DFT results

[DFT-r2SCAN] α-moly disilicide [I4/mmm, #139]: ρ = 6.30 g cm⁻³, E_hull (compound itself excluded from the hull) = -149 meV/atom, cohesive energy of the solid = 5.46 eV per atom, density of states at the Fermi energy = 0.07 per eV per atom [experiment: density 6.3 g/cm³ (C11b)]
[DFT-r2SCAN] AuBa₃ [Immm, #71]: ρ = 4.61 g cm⁻³, cohesive energy of the solid = 2.81 eV per atom, density of states at the Fermi energy = 0.912 per eV per atom
[DFT-r2SCAN] ordered Hf₀.₅Zr₀.₅OSe [R3, #146]: ρ = 7.72 g cm⁻³, E_hull (compound itself excluded from the hull) = 70 meV/atom, cohesive energy of the solid = 6.42 eV per atom
[DFT-r2SCAN] trivanadium tetrasulfide [C2/m, #12]: ρ = 4.01 g cm⁻³, E_hull (compound itself excluded from the hull) = -38 meV/atom, cohesive energy of the solid = 4.99 eV per atom, density of states at the Fermi energy = 0.07 per eV per atom
[r2SCAN+rVV10] barium disulfide [I4/mcm, #140]: ρ = 4.09 g cm⁻³, E_hull (compound itself excluded from the hull) = 25 meV/atom, cohesive energy of the solid = 4.46 eV per atom [experiment: BaS2 (YbS2 type, C2/c): density 3.84 g/cm³ (single crystal, X-ray density, X-ray diffraction)]
[DFT-r2SCAN] calcium dibromide [Pnma, #62]: ρ = 3.88 g cm⁻³, cohesive energy of the solid = 3.81 eV per atom [experiment: CaBr2 (Pnnm): density 3.35 g/cm³ (298 K), cohesive energy 3.76 eV per atom (heats of formation)]
[r2SCAN+rVV10] ScLuS₃ [Imm2, #44]: ρ = 4.65 g cm⁻³, cohesive energy of the solid = 5.86 eV per atom
[r2SCAN+rVV10] InNaSe₂ [I4̄2d, #122]: ρ = 4.17 g cm⁻³, E_hull (compound itself excluded from the hull) = 42 meV/atom, cohesive energy of the solid = 3.27 eV per atom
[r2SCAN+U] MoMn₃O₆ [R3, #146]: ρ = 5.21 g cm⁻³, E_hull (compound itself excluded from the hull) = 42 meV/atom
[r2SCAN+rVV10] SbOCl [Pnma]: ρ = 4.19 g cm⁻³, E_hull (compound itself excluded from the hull) = 37 meV/atom, cohesive energy of the solid = 3.62 eV per atom [experiment: SbOCl (P21/c): density 4.31 g/cm³]
[DFT-r2SCAN] GeCN₂ [P2/c, #13]: ρ = 2.71 g cm⁻³, E_hull (compound itself excluded from the hull) = 340 meV/atom, cohesive energy of the solid = 5.03 eV per atom
[DFT-r2SCAN] ThPtAl [P-62m]: ρ = 11.75 g cm⁻³, E_hull (compound itself excluded from the hull) = -50 meV/atom, cohesive energy of the solid = 6.23 eV per atom, density of states at the Fermi energy = 0.32 per eV per atom